Simulation summary

Within DFT-PBEsol, Hf₂BiSb₅ (space group Cm) is found to have a near-Fermi-level density of states (DOS, window half-width ≈ 0.4 eV) of 0.429 states/eV per atom, a G_Hill of 45.20 GPa, a polycrystalline Young's modulus (Hill) of 114.2 GPa, a highest Γ-point phonon frequency of the simulation cell of 184.9 cm^-1, an alloy formation enthalpy from the Cmcm parent compounds HfBi₃ and HfSb₃ of 8.160 meV atom⁻¹ and an isotropic Poisson ratio (VRH) of 0.263. A neutral O-site vacancy (V_O) (site 4 of 4) in O₂I (space group P2₁/c) (O-rich limit, 24-atom supercell) was studied in rVV10, where its formation energy equals 1.20 eV. A neutral Ba-site vacancy (V_Ba) in BaPd₂Al (space group R-3m) (supercell of 52 atoms) was studied in DFT-HSE06, where its near-Fermi-level density of states (DOS, window half-width ≈ 0.4 eV) equals 0.395 states/eV per atom. Bi substituting for Zn (site 2 of 6) in CdZn6S7 (space group R3m) (1 in 18) was studied in DFT-HSE06 (remark: doubtful), where its calculated widest DOS gap near the Fermi level EF equals 1.251 eV. Ca₄GeS₅(100) (space group I4) (4.4 Å thin film) was studied in DFT-PBEsol, where its surface formation energy equals 0.64 J/m^2. ordered AgTe₀.₅S₀.₅(100) (space group Cmc2₁) (8.9 Å thin film) was studied in DFT-PBEsol, where its ionization potential equals 4.89 eV. A neutral As-site vacancy (V_As) (site 7 of 7) in InGa₅AlAs₇ (space group R3m) (42-atom simulation cell, with respect to the elemental phases) was studied in DFT-PBEsol (remark: doubtful), where its formation energy equals 3.07 eV. Within N12, a neutral In-site vacancy (V_In) (site 4 of 4) in In₆P₂As₃Sb (space group Pmm2) (supercell of 24 atoms) is found to have a calculated electronic gap between occupied and empty levels of 0.000 eV.